First-principles data

CrB-type calcium monosilicide by r²SCAN → plasma energy ħω_p along a 2.7 eV, b-axis plasma energy 1.9 eV, c-axis plasma frequency 3.3 eV
orthorhombic Tb2TiO5 by r²SCAN → specific heat at constant volume at 298 K 0.346 J/(g K)
SrCaHfTiO6 (F-43m, no. 216) by HSE06 → electronic contribution to the dielectric constant 4.37, real part of the refractive index 2.09, birefringence δ 0.000, below-gap reflectance 0.124, electronic polarizability 16.0 Å³ per formula unit
BiFePtO6 (P-31c) by r2SCAN+U → vibrational Helmholtz free energy at 50 K 64 meV per atom, vibrational Helmholtz free energy at 100 K 63 meV per atom, vibrational Helmholtz free energy at 200 K 54 meV per atom, vibrational Helmholtz free energy at 298 K 37 meV per atom, vibrational Helmholtz free energy at 600 K -50 meV per atom, vibrational Helmholtz free energy at 1000 K -220 meV per atom
CsB3O5 (P212121) by r²SCAN (remark: without LO-TO splitting) → highest Γ-point phonon frequency 1521 cm^-1
TiSn4O10 (P-1, no. 2), negative charge carriers (e⁻) by r2SCAN+SOC → maximum power factor per unit relaxation time (PF/τ) at 300 K 5.5 ×10¹⁰ W/(m K² s), maximum power factor per unit relaxation time (PF/τ) at 600 K 7.4 ×10¹⁰ W/(m K² s), maximum power factor per unit relaxation time (PF/τ) at 900 K 7.7 ×10¹⁰ W/(m K² s)
ZrGeTeSe3 (Cmc21), at 600 K by r2SCAN+rVV10 → median mean free path of heat-carrying phonons 23 nm, v_median of heat-carrying phonons 1.8 km s⁻¹, κ-weighted median phonon relaxation time 11 ps
BaY2Si2O7F2 (P-1) by r²SCAN (remark: without LO-TO splitting) → highest Γ-point phonon frequency 1041 cm^-1